Relaxed structures from a DFT study of these cases:
- a 2-atom Mg cluster on bare TiC(100)
- a single Mg adatom on bare TiC(100)
- a 3-atom Mg cluster on bare TiC(100)
- a 4-atom Mg cluster on bare TiC(100)
- a 5-atom Mg cluster on bare TiC(100)
- a 6-atom Mg cluster on bare TiC(100)

They can include metastable forms and reference structures, such as a clean host or a free molecule. Learned potentials proposed many of the starting structures, and made any amorphous part.

A slab (C52Mg5Ti52, net moment 0.7 μB), relaxed in RPBE with the first 52 atoms held:
109
Lattice="11.0156 0 0 0 11.0156 0 0 0 25" pbc="T T F"
C 0 0 2
Ti 2.118 0.424 2
C 4.237 0.847 2
Ti 6.355 1.271 2
C 8.474 1.695 2
Ti 10.592 2.118 2
C 1.695 2.542 2
Ti 3.813 2.966 2
C 5.932 3.389 2
Ti 8.05 3.813 2
C 10.168 4.237 2
Ti 1.271 4.66 2
C 3.389 5.084 2
Ti 5.508 5.508 2
C 7.626 5.932 2
Ti 9.745 6.355 2
C 0.847 6.779 2
Ti 2.966 7.202 2
C 5.084 7.626 2
Ti 7.202 8.05 2
C 9.321 8.474 2
Ti 0.424 8.897 2
C 2.542 9.321 2
Ti 4.66 9.745 2
C 6.779 10.168 2
Ti 8.897 10.592 2
Ti 0 0 4.16
C 2.118 0.424 4.16
Ti 4.237 0.847 4.16
C 6.355 1.271 4.16
Ti 8.474 1.695 4.16
C 10.592 2.118 4.16
Ti 1.695 2.542 4.16
C 3.813 2.966 4.16
Ti 5.932 3.389 4.16
C 8.05 3.813 4.16
Ti 10.168 4.237 4.16
C 1.271 4.66 4.16
Ti 3.389 5.084 4.16
C 5.508 5.508 4.16
Ti 7.626 5.932 4.16
C 9.745 6.355 4.16
Ti 0.847 6.779 4.16
C 2.966 7.202 4.16
Ti 5.084 7.626 4.16
C 7.202 8.05 4.16
Ti 9.321 8.474 4.16
C 0.424 8.897 4.16
Ti 2.542 9.321 4.16
C 4.66 9.745 4.16
Ti 6.779 10.168 4.16
C 8.897 10.592 4.16
Ti 2.117 0.423 6.314
C 4.236 0.849 6.347
Ti 6.35 1.276 6.322
Ti 10.597 2.122 6.314
C 1.694 2.544 6.345
Ti 3.807 2.969 6.315
Ti 8.047 3.818 6.314
Ti 1.277 4.658 6.313
C 3.388 5.085 6.347
Ti 5.508 5.51 6.326
Ti 9.745 6.349 6.319
Ti 2.966 7.201 6.318
Ti 7.197 8.049 6.313
Ti 0.434 8.896 6.313
Ti 4.659 9.743 6.317
Ti 8.898 10.589 6.325
C 8.473 1.695 6.362
C 5.934 3.389 6.368
C 10.165 4.236 6.351
C 7.624 5.93 6.368
C 0.851 6.781 6.35
C 5.09 7.626 6.359
C 9.318 8.473 6.364
C 2.538 9.318 6.351
C 6.78 10.169 6.359
C 0 11.011 6.362
Ti 0.03 0.02 8.449
Ti 4.204 0.851 8.429
Ti 8.497 1.7 8.43
Ti 1.7 2.549 8.443
Ti 10.194 4.243 8.437
Ti 3.385 5.086 8.446
Ti 0.86 6.757 8.438
Ti 9.329 8.439 8.428
Ti 2.558 9.319 8.445
Ti 6.75 10.171 8.441
Ti 5.892 3.402 8.463
Ti 7.622 5.932 8.465
Ti 5.066 7.621 8.455
C 2.125 0.429 8.563
C 6.321 1.277 8.628
C 10.608 2.122 8.583
C 3.799 2.97 8.57
C 1.273 4.661 8.573
C 5.494 5.507 8.573
C 9.759 6.346 8.562
C 2.976 7.195 8.576
C 4.64 9.742 8.571
C 8.065 3.836 8.666
C 7.2 8.036 8.69
C 0.45 8.873 8.651
C 8.903 10.602 8.658
Mg 6.407 0.811 10.816
Mg 7.939 3.369 10.814
Mg 7.62 8.844 10.809
Mg 10.964 9.029 10.79
Mg 9.296 0.36 10.935

A slab (C52Mg5Ti52, net moment 0.3 μB), relaxed in PBEsol with the first 52 atoms held:
109
Lattice="11.0156 0 0 0 11.0156 0 0 0 25" pbc="T T F"
C 0 0 2
Ti 2.118 0.424 2
C 4.237 0.847 2
Ti 6.355 1.271 2
C 8.474 1.695 2
Ti 10.592 2.118 2
C 1.695 2.542 2
Ti 3.813 2.966 2
C 5.932 3.389 2
Ti 8.05 3.813 2
C 10.168 4.237 2
Ti 1.271 4.66 2
C 3.389 5.084 2
Ti 5.508 5.508 2
C 7.626 5.932 2
Ti 9.745 6.355 2
C 0.847 6.779 2
Ti 2.966 7.202 2
C 5.084 7.626 2
Ti 7.202 8.05 2
C 9.321 8.474 2
Ti 0.424 8.897 2
C 2.542 9.321 2
Ti 4.66 9.745 2
C 6.779 10.168 2
Ti 8.897 10.592 2
Ti 0 0 4.16
C 2.118 0.424 4.16
Ti 4.237 0.847 4.16
C 6.355 1.271 4.16
Ti 8.474 1.695 4.16
C 10.592 2.118 4.16
Ti 1.695 2.542 4.16
C 3.813 2.966 4.16
Ti 5.932 3.389 4.16
C 8.05 3.813 4.16
Ti 10.168 4.237 4.16
C 1.271 4.66 4.16
Ti 3.389 5.084 4.16
C 5.508 5.508 4.16
Ti 7.626 5.932 4.16
C 9.745 6.355 4.16
Ti 0.847 6.779 4.16
C 2.966 7.202 4.16
Ti 5.084 7.626 4.16
C 7.202 8.05 4.16
Ti 9.321 8.474 4.16
C 0.424 8.897 4.16
Ti 2.542 9.321 4.16
C 4.66 9.745 4.16
Ti 6.779 10.168 4.16
C 8.897 10.592 4.16
Ti 2.118 0.424 6.267
C 4.235 0.849 6.294
Ti 6.348 1.277 6.274
C 8.475 1.695 6.303
Ti 10.599 2.122 6.266
C 1.694 2.544 6.293
Ti 3.806 2.97 6.268
C 5.932 3.39 6.313
Ti 8.047 3.82 6.27
C 10.166 4.237 6.299
Ti 1.277 4.658 6.267
C 3.389 5.085 6.295
Ti 5.506 5.51 6.277
C 7.625 5.93 6.314
Ti 9.747 6.348 6.269
C 0.852 6.78 6.297
Ti 2.967 7.2 6.271
C 5.089 7.626 6.306
Ti 7.196 8.048 6.271
C 9.318 8.47 6.307
Ti 0.436 8.895 6.269
C 2.539 9.318 6.297
Ti 4.657 9.743 6.268
C 6.779 10.17 6.301
Ti 8.898 10.588 6.28
C 0.001 11.012 6.306
Ti 0.032 0.021 8.348
Ti 4.203 0.851 8.335
Ti 8.497 1.7 8.323
Ti 10.194 4.242 8.343
Ti 0.861 6.757 8.343
Ti 9.331 8.438 8.327
Ti 2.558 9.319 8.349
Ti 6.748 10.174 8.337
Ti 1.7 2.549 8.35
Ti 5.89 3.402 8.362
Ti 3.385 5.086 8.352
Ti 7.622 5.932 8.368
Ti 5.066 7.622 8.36
C 2.125 0.429 8.456
C 6.318 1.279 8.506
C 10.606 2.122 8.479
C 3.797 2.97 8.461
C 8.067 3.837 8.532
C 1.273 4.661 8.463
C 5.495 5.505 8.467
C 9.761 6.347 8.461
C 2.976 7.194 8.467
C 0.454 8.872 8.517
C 4.64 9.743 8.466
C 8.902 10.602 8.535
C 7.199 8.033 8.558
Mg 6.41 0.797 10.641
Mg 7.945 3.328 10.629
Mg 7.603 8.833 10.623
Mg 10.979 9.05 10.614
Mg 9.249 0.294 10.734

A slab (C52Mg5Ti52), relaxed in RPBE with the first 52 atoms held:
109
Lattice="11.0156 0 0 0 11.0156 0 0 0 25" pbc="T T F"
C 0 0 2
Ti 2.118 0.424 2
C 4.237 0.847 2
Ti 6.355 1.271 2
C 8.474 1.695 2
Ti 10.592 2.118 2
C 1.695 2.542 2
Ti 3.813 2.966 2
C 5.932 3.389 2
Ti 8.05 3.813 2
C 10.168 4.237 2
Ti 1.271 4.66 2
C 3.389 5.084 2
Ti 5.508 5.508 2
C 7.626 5.932 2
Ti 9.745 6.355 2
C 0.847 6.779 2
Ti 2.966 7.202 2
C 5.084 7.626 2
Ti 7.202 8.05 2
C 9.321 8.474 2
Ti 0.424 8.897 2
C 2.542 9.321 2
Ti 4.66 9.745 2
C 6.779 10.168 2
Ti 8.897 10.592 2
Ti 0 0 4.16
C 2.118 0.424 4.16
Ti 4.237 0.847 4.16
C 6.355 1.271 4.16
Ti 8.474 1.695 4.16
C 10.592 2.118 4.16
Ti 1.695 2.542 4.16
C 3.813 2.966 4.16
Ti 5.932 3.389 4.16
C 8.05 3.813 4.16
Ti 10.168 4.237 4.16
C 1.271 4.66 4.16
Ti 3.389 5.084 4.16
C 5.508 5.508 4.16
Ti 7.626 5.932 4.16
C 9.745 6.355 4.16
Ti 0.847 6.779 4.16
C 2.966 7.202 4.16
Ti 5.084 7.626 4.16
C 7.202 8.05 4.16
Ti 9.321 8.474 4.16
C 0.424 8.897 4.16
Ti 2.542 9.321 4.16
C 4.66 9.745 4.16
Ti 6.779 10.168 4.16
C 8.897 10.592 4.16
Ti 2.125 0.426 6.316
Ti 6.344 1.277 6.308
Ti 10.598 2.13 6.308
Ti 3.815 2.969 6.32
Ti 8.047 3.819 6.316
Ti 1.274 4.659 6.32
C 3.389 5.084 6.35
Ti 5.504 5.509 6.32
Ti 9.747 6.349 6.316
Ti 2.964 7.199 6.32
Ti 7.196 8.039 6.309
Ti 0.435 8.891 6.309
Ti 4.654 9.742 6.316
Ti 8.897 10.592 6.303
C 11.013 -0.001 6.364
C 4.24 0.85 6.356
C 8.475 1.692 6.364
C 1.69 2.544 6.358
C 5.929 3.385 6.358
C 10.171 4.233 6.356
C 7.623 5.935 6.356
C 0.85 6.783 6.358
C 5.088 7.624 6.358
C 9.32 8.476 6.364
C 2.539 9.318 6.356
C 6.782 10.169 6.364
Ti 0.031 0.006 8.419
Ti 4.218 0.85 8.448
Ti 8.467 1.726 8.419
Ti 10.171 4.256 8.448
Ti 3.389 5.084 8.448
Ti 7.624 5.913 8.448
Ti 9.327 8.443 8.419
Ti 2.561 9.319 8.448
Ti 6.748 10.162 8.419
Ti 1.717 2.553 8.451
Ti 5.921 3.412 8.451
Ti 0.858 6.756 8.451
Ti 5.062 7.615 8.451
C 2.132 0.428 8.572
C 3.804 2.972 8.581
C 8.046 3.827 8.572
C 1.277 4.669 8.581
C 5.502 5.499 8.58
C 9.749 6.341 8.572
C 2.974 7.196 8.581
C 4.646 9.741 8.572
C 6.337 1.284 8.661
C 10.605 2.136 8.66
C 7.19 8.032 8.661
C 0.441 8.884 8.661
C 8.897 10.592 8.708
Mg 6.913 0.903 10.745
Mg 10.226 1.562 10.745
Mg 7.572 8.61 10.745
Mg 10.881 9.265 10.745
Mg 8.898 10.594 12.425

A slab (C52Mg5Ti52), relaxed in PBEsol with the first 52 atoms held:
109
Lattice="11.0156 0 0 0 11.0156 0 0 0 25" pbc="T T F"
C 0 0 2
Ti 2.118 0.424 2
C 4.237 0.847 2
Ti 6.355 1.271 2
C 8.474 1.695 2
Ti 10.592 2.118 2
C 1.695 2.542 2
Ti 3.813 2.966 2
C 5.932 3.389 2
Ti 8.05 3.813 2
C 10.168 4.237 2
Ti 1.271 4.66 2
C 3.389 5.084 2
Ti 5.508 5.508 2
C 7.626 5.932 2
Ti 9.745 6.355 2
C 0.847 6.779 2
Ti 2.966 7.202 2
C 5.084 7.626 2
Ti 7.202 8.05 2
C 9.321 8.474 2
Ti 0.424 8.897 2
C 2.542 9.321 2
Ti 4.66 9.745 2
C 6.779 10.168 2
Ti 8.897 10.592 2
Ti 0 0 4.16
C 2.118 0.424 4.16
Ti 4.237 0.847 4.16
C 6.355 1.271 4.16
Ti 8.474 1.695 4.16
C 10.592 2.118 4.16
Ti 1.695 2.542 4.16
C 3.813 2.966 4.16
Ti 5.932 3.389 4.16
C 8.05 3.813 4.16
Ti 10.168 4.237 4.16
C 1.271 4.66 4.16
Ti 3.389 5.084 4.16
C 5.508 5.508 4.16
Ti 7.626 5.932 4.16
C 9.745 6.355 4.16
Ti 0.847 6.779 4.16
C 2.966 7.202 4.16
Ti 5.084 7.626 4.16
C 7.202 8.05 4.16
Ti 9.321 8.474 4.16
C 0.424 8.897 4.16
Ti 2.542 9.321 4.16
C 4.66 9.745 4.16
Ti 6.779 10.168 4.16
C 8.897 10.592 4.16
C 11.014 -0.001 6.305
Ti 2.125 0.426 6.269
C 4.239 0.85 6.301
Ti 6.343 1.278 6.266
C 8.474 1.694 6.305
Ti 10.599 2.13 6.266
C 1.692 2.544 6.303
Ti 3.814 2.97 6.272
C 5.929 3.387 6.303
Ti 8.047 3.82 6.269
C 10.171 4.235 6.301
Ti 1.275 4.659 6.272
C 3.389 5.084 6.296
Ti 5.504 5.509 6.272
C 7.624 5.934 6.301
Ti 9.747 6.349 6.269
C 0.85 6.781 6.303
Ti 2.964 7.198 6.272
C 5.087 7.624 6.303
Ti 7.196 8.038 6.266
C 9.32 8.475 6.305
Ti 0.436 8.89 6.266
C 2.54 9.319 6.301
Ti 4.654 9.742 6.269
C 6.78 10.169 6.305
Ti 8.897 10.592 6.268
Ti 0.028 0.005 8.322
Ti 8.468 1.722 8.322
Ti 9.326 8.446 8.322
Ti 6.751 10.163 8.322
Ti 4.217 0.85 8.352
Ti 1.717 2.553 8.354
Ti 5.921 3.412 8.354
Ti 10.171 4.256 8.352
Ti 3.389 5.084 8.353
Ti 7.624 5.912 8.352
Ti 0.858 6.756 8.354
Ti 5.061 7.615 8.354
Ti 2.561 9.319 8.352
C 2.131 0.428 8.466
C 6.335 1.286 8.523
C 10.607 2.139 8.523
C 3.804 2.972 8.47
C 8.046 3.826 8.466
C 1.277 4.669 8.47
C 5.502 5.499 8.47
C 9.749 6.342 8.466
C 2.974 7.196 8.47
C 7.188 8.03 8.523
C 0.444 8.883 8.523
C 4.648 9.741 8.467
C 8.897 10.592 8.565
Mg 6.857 0.94 10.579
Mg 10.262 1.616 10.579
Mg 7.533 8.553 10.579
Mg 10.936 9.227 10.579
Mg 8.898 10.593 12.044

A slab (C52Mg6Ti52, net moment 0.4 μB), relaxed in r2SCAN+rVV10 with the first 52 atoms held:
110
Lattice="11.0156 0 0 0 11.0156 0 0 0 25" pbc="T T F"
C 0 0 2
Ti 2.118 0.424 2
C 4.237 0.847 2
Ti 6.355 1.271 2
C 8.474 1.695 2
Ti 10.592 2.118 2
C 1.695 2.542 2
Ti 3.813 2.966 2
C 5.932 3.389 2
Ti 8.05 3.813 2
C 10.168 4.237 2
Ti 1.271 4.66 2
C 3.389 5.084 2
Ti 5.508 5.508 2
C 7.626 5.932 2
Ti 9.745 6.355 2
C 0.847 6.779 2
Ti 2.966 7.202 2
C 5.084 7.626 2
Ti 7.202 8.05 2
C 9.321 8.474 2
Ti 0.424 8.897 2
C 2.542 9.321 2
Ti 4.66 9.745 2
C 6.779 10.168 2
Ti 8.897 10.592 2
Ti 0 0 4.16
C 2.118 0.424 4.16
Ti 4.237 0.847 4.16
C 6.355 1.271 4.16
Ti 8.474 1.695 4.16
C 10.592 2.118 4.16
Ti 1.695 2.542 4.16
C 3.813 2.966 4.16
Ti 5.932 3.389 4.16
C 8.05 3.813 4.16
Ti 10.168 4.237 4.16
C 1.271 4.66 4.16
Ti 3.389 5.084 4.16
C 5.508 5.508 4.16
Ti 7.626 5.932 4.16
C 9.745 6.355 4.16
Ti 0.847 6.779 4.16
C 2.966 7.202 4.16
Ti 5.084 7.626 4.16
C 7.202 8.05 4.16
Ti 9.321 8.474 4.16
C 0.424 8.897 4.16
Ti 2.542 9.321 4.16
C 4.66 9.745 4.16
Ti 6.779 10.168 4.16
C 8.897 10.592 4.16
C 11.011 0.004 6.324
Ti 2.118 0.424 6.288
C 4.241 0.843 6.324
Ti 6.353 1.269 6.285
C 8.476 1.692 6.323
Ti 10.59 2.108 6.284
C 1.69 2.54 6.331
Ti 3.817 2.966 6.286
C 5.93 3.394 6.327
Ti 8.044 3.812 6.291
C 10.167 4.238 6.333
Ti 1.268 4.657 6.299
C 3.39 5.086 6.327
Ti 5.511 5.505 6.282
C 7.626 5.932 6.337
Ti 9.742 6.358 6.282
C 0.846 6.777 6.327
Ti 2.968 7.206 6.299
C 5.086 7.625 6.333
Ti 7.208 8.051 6.291
C 9.322 8.468 6.327
Ti 0.42 8.897 6.287
C 2.547 9.323 6.331
Ti 4.662 9.754 6.284
C 6.777 10.171 6.323
Ti 8.899 10.594 6.285
Ti 4.242 0.862 8.391
Ti 8.452 1.686 8.383
Ti 1.718 2.514 8.391
Ti 5.936 3.371 8.394
Ti 10.138 4.226 8.371
Ti 3.386 5.066 8.377
Ti 7.627 5.931 8.403
Ti 0.851 6.798 8.377
Ti 5.114 7.637 8.371
Ti 9.317 8.492 8.394
Ti 2.518 9.349 8.391
Ti 6.8 10.177 8.383
Ti 11.01 11.001 8.39
C 2.118 0.423 8.492
C 6.362 1.28 8.506
C 3.816 2.949 8.505
C 8.04 3.802 8.5
C 7.212 8.061 8.5
C 0.42 8.914 8.504
C 8.891 10.583 8.507
C 10.569 2.093 8.579
C 1.278 4.648 8.558
C 5.526 5.505 8.603
C 9.728 6.358 8.605
C 2.959 7.215 8.557
C 4.684 9.77 8.58
Mg 10.731 2.572 10.682
Mg 4.859 5.835 10.684
Mg 10.405 6.021 10.686
Mg 4.528 9.289 10.683
Mg 1.906 4.471 10.779
Mg 2.345 7.376 10.776

A slab (C52Mg6Ti52, net moment 0.8 μB), relaxed in r2SCAN+rVV10 with the first 52 atoms held:
110
Lattice="11.0156 0 0 0 11.0156 0 0 0 25" pbc="T T F"
C 0 0 2
Ti 2.118 0.424 2
C 4.237 0.847 2
Ti 6.355 1.271 2
C 8.474 1.695 2
Ti 10.592 2.118 2
C 1.695 2.542 2
Ti 3.813 2.966 2
C 5.932 3.389 2
Ti 8.05 3.813 2
C 10.168 4.237 2
Ti 1.271 4.66 2
C 3.389 5.084 2
Ti 5.508 5.508 2
C 7.626 5.932 2
Ti 9.745 6.355 2
C 0.847 6.779 2
Ti 2.966 7.202 2
C 5.084 7.626 2
Ti 7.202 8.05 2
C 9.321 8.474 2
Ti 0.424 8.897 2
C 2.542 9.321 2
Ti 4.66 9.745 2
C 6.779 10.168 2
Ti 8.897 10.592 2
Ti 0 0 4.16
C 2.118 0.424 4.16
Ti 4.237 0.847 4.16
C 6.355 1.271 4.16
Ti 8.474 1.695 4.16
C 10.592 2.118 4.16
Ti 1.695 2.542 4.16
C 3.813 2.966 4.16
Ti 5.932 3.389 4.16
C 8.05 3.813 4.16
Ti 10.168 4.237 4.16
C 1.271 4.66 4.16
Ti 3.389 5.084 4.16
C 5.508 5.508 4.16
Ti 7.626 5.932 4.16
C 9.745 6.355 4.16
Ti 0.847 6.779 4.16
C 2.966 7.202 4.16
Ti 5.084 7.626 4.16
C 7.202 8.05 4.16
Ti 9.321 8.474 4.16
C 0.424 8.897 4.16
Ti 2.542 9.321 4.16
C 4.66 9.745 4.16
Ti 6.779 10.168 4.16
C 8.897 10.592 4.16
Ti 2.119 0.426 6.292
C 4.235 0.846 6.319
Ti 6.351 1.269 6.284
C 8.474 1.696 6.319
Ti 10.597 2.118 6.288
C 1.695 2.542 6.32
Ti 3.81 2.962 6.289
C 5.929 3.391 6.319
Ti 8.049 3.814 6.284
C 10.17 4.238 6.323
Ti 1.272 4.656 6.289
C 3.393 5.083 6.325
Ti 5.503 5.504 6.285
C 7.624 5.932 6.336
Ti 9.749 6.354 6.294
C 0.849 6.778 6.334
Ti 2.965 7.199 6.291
C 5.087 7.623 6.336
Ti 7.198 8.052 6.304
Ti 0.426 8.9 6.298
C 2.54 9.321 6.324
Ti 4.66 9.751 6.286
C 6.777 10.172 6.329
Ti 8.901 10.597 6.296
C -0.001 11.013 6.336
C 9.322 8.475 6.351
Ti 0.023 0.036 8.415
Ti 4.231 0.852 8.395
Ti 8.469 1.722 8.37
Ti 1.702 2.544 8.396
Ti 5.923 3.361 8.374
Ti 10.182 4.212 8.38
Ti 3.377 5.068 8.39
Ti 7.632 5.904 8.39
Ti 0.875 6.757 8.4
Ti 5.054 7.645 8.396
Ti 9.315 8.477 8.404
Ti 2.566 9.33 8.379
Ti 6.754 10.2 8.392
C 2.126 0.431 8.506
C 6.347 1.281 8.499
C 10.597 2.128 8.503
C 3.809 2.955 8.501
C 8.048 3.803 8.502
C 1.28 4.652 8.504
C 2.97 7.2 8.503
C 7.188 8.07 8.543
C 4.653 9.75 8.503
C 8.889 10.624 8.543
C 5.488 5.473 8.571
C 9.751 6.327 8.552
C 0.45 8.89 8.564
Mg 5.866 5.604 10.689
Mg 9.592 6.445 10.709
Mg 0.456 9.029 10.729
Mg 8.952 10.658 10.708
Mg 7.172 8.229 10.75
Mg 9.42 8.633 12.689

A slab (C52Mg6Ti52), relaxed in RPBE with the first 52 atoms held:
110
Lattice="11.0156 0 0 0 11.0156 0 0 0 25" pbc="T T F"
C 0 0 2
Ti 2.118 0.424 2
C 4.237 0.847 2
Ti 6.355 1.271 2
C 8.474 1.695 2
Ti 10.592 2.118 2
C 1.695 2.542 2
Ti 3.813 2.966 2
C 5.932 3.389 2
Ti 8.05 3.813 2
C 10.168 4.237 2
Ti 1.271 4.66 2
C 3.389 5.084 2
Ti 5.508 5.508 2
C 7.626 5.932 2
Ti 9.745 6.355 2
C 0.847 6.779 2
Ti 2.966 7.202 2
C 5.084 7.626 2
Ti 7.202 8.05 2
C 9.321 8.474 2
Ti 0.424 8.897 2
C 2.542 9.321 2
Ti 4.66 9.745 2
C 6.779 10.168 2
Ti 8.897 10.592 2
Ti 0 0 4.16
C 2.118 0.424 4.16
Ti 4.237 0.847 4.16
C 6.355 1.271 4.16
Ti 8.474 1.695 4.16
C 10.592 2.118 4.16
Ti 1.695 2.542 4.16
C 3.813 2.966 4.16
Ti 5.932 3.389 4.16
C 8.05 3.813 4.16
Ti 10.168 4.237 4.16
C 1.271 4.66 4.16
Ti 3.389 5.084 4.16
C 5.508 5.508 4.16
Ti 7.626 5.932 4.16
C 9.745 6.355 4.16
Ti 0.847 6.779 4.16
C 2.966 7.202 4.16
Ti 5.084 7.626 4.16
C 7.202 8.05 4.16
Ti 9.321 8.474 4.16
C 0.424 8.897 4.16
Ti 2.542 9.321 4.16
C 4.66 9.745 4.16
Ti 6.779 10.168 4.16
C 8.897 10.592 4.16
Ti 2.118 0.424 6.319
Ti 6.353 1.269 6.315
Ti 10.59 2.109 6.312
Ti 3.816 2.966 6.317
Ti 8.044 3.812 6.319
Ti 1.269 4.657 6.329
Ti 5.51 5.505 6.31
Ti 9.742 6.358 6.31
Ti 2.968 7.205 6.329
Ti 7.209 8.051 6.319
Ti 0.421 8.896 6.318
Ti 4.662 9.754 6.312
Ti 8.899 10.594 6.315
C 11.011 0.004 6.353
C 4.241 0.843 6.353
C 8.476 1.692 6.351
C 1.69 2.541 6.362
C 5.929 3.394 6.355
C 10.167 4.238 6.361
C 3.389 5.087 6.359
C 7.626 5.932 6.363
C 0.847 6.776 6.359
C 5.086 7.625 6.361
C 9.323 8.469 6.355
C 2.546 9.322 6.362
C 6.777 10.171 6.351
Ti 4.242 0.86 8.447
Ti 8.453 1.687 8.439
Ti 5.935 3.373 8.449
Ti 10.136 4.226 8.427
Ti 3.389 5.068 8.439
Ti 0.847 6.795 8.439
Ti 5.117 7.637 8.427
Ti 9.318 8.49 8.449
Ti 6.8 10.176 8.439
Ti 11.01 11.003 8.447
Ti 1.716 2.516 8.451
Ti 7.626 5.931 8.457
Ti 2.521 9.347 8.451
C 2.118 0.424 8.559
C 6.362 1.28 8.574
C 3.817 2.948 8.576
C 8.039 3.802 8.562
C 1.275 4.65 8.637
C 2.962 7.213 8.637
C 7.213 8.061 8.562
C 0.42 8.915 8.575
C 8.891 10.584 8.574
C 10.568 2.094 8.656
C 5.527 5.504 8.677
C 9.726 6.359 8.678
C 4.684 9.769 8.656
Mg 10.744 2.605 10.803
Mg 4.841 5.892 10.803
Mg 10.416 5.969 10.803
Mg 4.51 9.258 10.803
Mg 1.971 4.445 10.914
Mg 2.271 7.412 10.912

A slab (C52Mg6Ti52), relaxed in PBEsol with the first 52 atoms held:
110
Lattice="11.0156 0 0 0 11.0156 0 0 0 25" pbc="T T F"
C 0 0 2
Ti 2.118 0.424 2
C 4.237 0.847 2
Ti 6.355 1.271 2
C 8.474 1.695 2
Ti 10.592 2.118 2
C 1.695 2.542 2
Ti 3.813 2.966 2
C 5.932 3.389 2
Ti 8.05 3.813 2
C 10.168 4.237 2
Ti 1.271 4.66 2
C 3.389 5.084 2
Ti 5.508 5.508 2
C 7.626 5.932 2
Ti 9.745 6.355 2
C 0.847 6.779 2
Ti 2.966 7.202 2
C 5.084 7.626 2
Ti 7.202 8.05 2
C 9.321 8.474 2
Ti 0.424 8.897 2
C 2.542 9.321 2
Ti 4.66 9.745 2
C 6.779 10.168 2
Ti 8.897 10.592 2
Ti 0 0 4.16
C 2.118 0.424 4.16
Ti 4.237 0.847 4.16
C 6.355 1.271 4.16
Ti 8.474 1.695 4.16
C 10.592 2.118 4.16
Ti 1.695 2.542 4.16
C 3.813 2.966 4.16
Ti 5.932 3.389 4.16
C 8.05 3.813 4.16
Ti 10.168 4.237 4.16
C 1.271 4.66 4.16
Ti 3.389 5.084 4.16
C 5.508 5.508 4.16
Ti 7.626 5.932 4.16
C 9.745 6.355 4.16
Ti 0.847 6.779 4.16
C 2.966 7.202 4.16
Ti 5.084 7.626 4.16
C 7.202 8.05 4.16
Ti 9.321 8.474 4.16
C 0.424 8.897 4.16
Ti 2.542 9.321 4.16
C 4.66 9.745 4.16
Ti 6.779 10.168 4.16
C 8.897 10.592 4.16
C 11.011 0.004 6.299
Ti 2.118 0.424 6.27
C 4.241 0.844 6.299
Ti 6.353 1.269 6.268
C 8.475 1.691 6.297
Ti 10.59 2.108 6.267
C 1.691 2.539 6.306
Ti 3.817 2.965 6.269
C 5.93 3.393 6.301
Ti 8.043 3.812 6.271
C 10.165 4.238 6.303
Ti 1.268 4.657 6.28
C 3.39 5.085 6.298
Ti 5.511 5.505 6.266
C 7.626 5.932 6.309
Ti 9.741 6.359 6.266
C 0.847 6.778 6.298
Ti 2.969 7.206 6.28
C 5.087 7.625 6.303
Ti 7.209 8.051 6.272
C 9.322 8.47 6.301
Ti 0.42 8.898 6.269
C 2.546 9.323 6.305
Ti 4.663 9.755 6.267
C 6.777 10.171 6.297
Ti 8.899 10.594 6.268
Ti 8.453 1.687 8.344
Ti 10.137 4.226 8.328
Ti 3.388 5.066 8.334
Ti 0.849 6.797 8.334
Ti 5.115 7.637 8.328
Ti 6.8 10.176 8.344
Ti 4.242 0.86 8.352
Ti 1.717 2.516 8.351
Ti 5.934 3.371 8.354
Ti 7.626 5.931 8.361
Ti 9.318 8.492 8.354
Ti 2.52 9.347 8.351
Ti 11.011 11.002 8.352
C 2.118 0.423 8.457
C 6.361 1.279 8.468
C 10.568 2.091 8.523
C 3.816 2.948 8.471
C 8.039 3.802 8.462
C 1.276 4.651 8.51
C 5.529 5.502 8.546
C 9.724 6.36 8.547
C 2.961 7.212 8.509
C 7.213 8.061 8.463
C 0.42 8.915 8.47
C 4.685 9.772 8.523
C 8.891 10.584 8.468
Mg 10.742 2.595 10.622
Mg 4.844 5.863 10.623
Mg 10.415 5.996 10.624
Mg 4.513 9.267 10.623
Mg 1.928 4.468 10.722
Mg 2.317 7.385 10.72
